DFT results

## additional N atom in a-Ta₅₀Si₂₀N₃₀, in one cell, at the most stable site, with nearby atoms Si 1.72, Ta 2.03, Ta 2.15, Ta 2.16 Å away
r2SCAN results
remark: a learned potential made the glass
wavenumber of the lowest of three localised nitrogen modes in a rigid host: 373 cm^-1
median of the three nitrogen vibration frequencies in the frozen-host approximation: 584 cm^-1
highest of the three normal-mode frequencies of nitrogen in a rigid host: 822 cm^-1

## additional N atom in a-Mo₂C, in one cell, at the most stable site, with nearby atoms Mo 1.98, Mo 2.00, Mo 2.10, Mo 2.11, Mo 2.20 Å away
r2SCAN results
remark: a learned potential made the glass
wavenumber of the lowest of three localised nitrogen modes in a rigid host: 525 cm^-1
median of the three nitrogen vibration frequencies in the frozen-host approximation: 566 cm^-1
highest of the three normal-mode frequencies of nitrogen in a rigid host: 686 cm^-1